Calculated properties

orthorhombic VPd$_{2}$ (space group Immm) ([001] axis strained by -2.4%, remaining dimensions unchanged) was studied in PET-MAD-S 1.6 (machine-learned potential) (remark: without LO-TO splitting), where its highest-frequency Γ mode without LO–TO splitting equals 242 cm^-1.